DFT results

When Mo1 V1 W2 (space group F-43m, no. 216) is calculated with DFT-r2SCAN, the density of states at the Fermi level is 0.43 per eV per atom. When MoCoP2 (space group Pnma) is calculated with DFT-r2SCAN, the density of states at the Fermi level is 0.24 per eV per atom. We ran DFT-r2SCAN on Co4 Ir1 (space group I4/m, no. 87) and found that its density of states at the Fermi level is 0.72 per eV per atom. We ran DFT-r2SCAN on Ag8 Cu4 Sr1 (space group I4/mmm, no. 139) and found that its density of states at the Fermi level is 0.29 per eV per atom. When In5 Ti2 Zr5 (space group C2/m, no. 12) is calculated with DFT-r2SCAN, the density of states at the Fermi level is 0.48 per eV per atom. We ran DFT-r2SCAN on Au1 Li1 Sn1 (space group P63/mmc, no. 194) and found that its density of states at the Fermi level is 0.25 per eV per atom. We ran r2SCAN+rVV10 on Ba3CmSe7 (space group Imm2, no. 44) and found that its density of states at the Fermi level is 0.51 per eV per atom. We ran r2SCAN+rVV10 on Bi2Te3-type In2Te3 (space group R-3m, no. 166) and found that its density of states at the Fermi level is 0.22 per eV per atom. When Ge5 Ho2 Ru3 (space group Ibam, no. 72) is calculated with DFT-r2SCAN, the density of states at the Fermi level is 0.14 per eV per atom. When CuGa2Se4 (space group I-42m) is calculated with DFT-r2SCAN, the density of states at the Fermi level is 0.57 per eV per atom. We ran DFT-r2SCAN on Sc2RhZn3 (space group R-3m) and found that its density of states at the Fermi level is 0.70 per eV per atom. When BaCu4Ga2 (space group I4/mcm) is calculated with DFT-r2SCAN, the density of states at the Fermi level is 0.49 per eV per atom. When IrAl2 (space group Pnma) is calculated with DFT-r2SCAN, the density of states at the Fermi level is 0.22 per eV per atom. When Ti6NbBi (space group Amm2) is calculated with DFT-r2SCAN, the density of states at the Fermi level is 0.97 per eV per atom. When CrFeSi (space group Cmmm) is calculated with DFT-r2SCAN, the density of states at the Fermi level is 0.48 per eV per atom. We ran DFT-r2SCAN on O1 Sc6 Zr2 (space group C2/m, no. 12) and found that its density of states at the Fermi level is 1.09 per eV per atom.